[r2SCAN meta-GGA] CaAlSn5 in P3, #143: net magnetic moment μ = 0.00 μ_B/atom
[r2SCAN meta-GGA] Zr4CN3 in Pm-3m: net magnetic moment μ = 0.00 μ_B/atom
[r2SCAN meta-GGA] YTa3N6 in P212121, #19: net magnetic moment μ = 0.00 μ_B/atom
[r2SCAN meta-GGA] In2NbO3 in Cmcm, #63: net magnetic moment μ = 0.00 μ_B/atom
[r2SCAN+U] Li3Mn9O16 in C2, #5 (remark: the magnetic order is undecided): net magnetic moment μ = 0.86 μ_B/atom
[SCAN] CuHgF7 in P21: net magnetic moment μ = 0.00 μ_B/atom
[r2SCAN meta-GGA] NbRuSn in F-43m, #216: net magnetic moment μ = 0.00 μ_B/atom
[r2SCAN meta-GGA] ZrWO4 in Imm2, #44: net magnetic moment μ = 0.00 μ_B/atom
[r2SCAN+rVV10] NiTiTe2 in Pmna, #53: net magnetic moment μ = 0.00 μ_B/atom
[r2SCAN meta-GGA] Sc2Ir2B in Pmmm, #47: net magnetic moment μ = 0.00 μ_B/atom
[r2SCAN+rVV10] Zn3HfPN5 in Pmmn, #59: net magnetic moment μ = 0.00 μ_B/atom
[r2SCAN meta-GGA] Ba5SrAuScHf2Ti2O18 in P3m1: net magnetic moment μ = 0.00 μ_B/atom
[HSE06 hybrid DFT] Be6Al2O9 in P-31m, #162: net magnetic moment μ = 0.00 μ_B/atom
[r2SCANh] Cu6B12O25 in C2, #5 (remark: the magnetic order is undecided): net magnetic moment μ = 0.05 μ_B/atom
[r2SCAN meta-GGA] NaCa5MgNi3O12 in C2, #5: net magnetic moment μ = 0.00 μ_B/atom
[r2SCAN+rVV10] AlSbO3S in P-1, #2: net magnetic moment μ = 0.00 μ_B/atom